Calculated properties

At the r²SCAN level, Hf₂Zr₃TiFeSe₂ (Cm, No. 8) shows a mean density of states in a window of roughly ±0.4 eV centred on EF of 0.694 states/eV per atom and a mixing enthalpy with respect to P31m Hf₃Zr₃FeSe₂ and P31m Zr₃Ti₃FeSe₂ of 22.67 meV per atom.
At the r2SCAN+D3(BJ)-ATM level, the (010) face of double perovskite Sr₂YTaO₆ (8.8 Å film) shows a surface energy of 1.41 J/m^2.
According to HSE12s+SOC, a thin film exposing the (11-20) face of CaLa₂P (about 8 Å thick (on the ordered crystal's own axes), with Sr for the outermost Ca) has a calculated band gap of 0.00 eV.
At the GGA-PBEsol level, IrNiCu2 (P4mm) shows a formation energy of 0.08 eV/atom.
According to GGA-PBEsol, the (110) face of TiVO₄ (Pmma, No. 51) (7.9 Å film) has a vacuum work function of 4.68 eV.
At the BEEF-vdW level, ScPoBr (Pmmn) shows an effective mass of electrons of 1.62 m_e.
According to GGA-PBEsol, a neutral O vacancy (4-fold site) in SrNbO3 (I4/mcm) (40-atom cell, from the pure elements) has a formation energy E_f of 6.09 eV.
At the MACE-MPA-0 (machine-learned potential) level, Lu₂Sc₄Zn₅Si (C2/m, No. 12) shows a volume of 19.2 A^3/atom.
At the HSE level, the neutral v_O defect in RaMnTeO₆ (P312, No. 149) (27-atom cell) shows a calculated largest gap near EF of 1.489 eV, a calculated energy gap between occupied and unoccupied states of 1.489 eV, a net spin magnetisation per cell of 9 μB and a highest spin magnetic moment among all atomic sites of 3.051 μB.
At the r²SCAN level, the Ga_In defect in InAl₅As₆ (C2, No. 5) (1 in 4) shows a ΔE_sub of -0.14 eV.
According to HSE, InAl₆P₇ (I-4m2, No. 119) has a calculated largest gap near EF of 2.190 eV and a calculated energy gap between occupied and unoccupied states of 2.190 eV.
According to r2SCAN+SOC, A15 Cr₃Pt has a mean density of states in a window of roughly ±0.4 eV centred on EF of 1.317 states/eV per atom.
At the r²SCAN level, the B_Ga defect (next to 1 As and 3 P) in ordered In₀.₂₅Ga₀.₇₅P₀.₇₅As₀.₂₅ (Amm2, No. 38) (1 in 12) shows a cell length a of 3.919 Å, a lattice constant b of 7.876 Å, a c lattice constant of 11.17 Å, a mean dopant-site bond length (CN = 4) of 2.104 Å and a relative change in volume per atom of -2.950 %.
At the r2SCAN+rVV10 level, Ag substituting for Cu in Ca4Cu (Cc) (1 in 6) shows a mean density of states in a window of roughly ±0.4 eV centred on EF of 0.868 states/eV per atom.
According to r2SCAN+rVV10, the (001) surface of Tl3ClBr2 (Immm) (13.7 Å film) has a calculated band gap of 2.92 eV.
At the PET-OMat-S (machine-learned potential) level, Zr₄TiC₄N (Imm2, No. 44) shows a formation energy of -1.09 eV/atom.